r²SCAN gives Sr2GdAlO5 (Ima2) a formation energy of -3.33 eV atom⁻¹.
r²SCAN predicts that CdCoMnSe4 (Imma) has a max. atomic moment of 3.90 μB, a saturation magnetisation μ_0M_s of 0.31 T, a spin polarization ratio at the Fermi energy (absolute value) of 100 % and a lowest energy among non-FM spin configurations, referenced to FM of 9 meV per magnetic atom.